Calculated properties

Task: estimate the GFN1-xTB (tight binding) result for Ga substituting for Si (3-fold site) in Si2CGe in P63mc (25% Ga).
Answer: D(E) averaged from about 0.4 eV below to about 0.4 eV above EF 0.214 states/eV per atom

Task: estimate the PBE+D3(BJ) result for a free-standing 2D crystal of HfSTe in No. 156 (1L).
Answer: cleavage energy 0.43 J/m2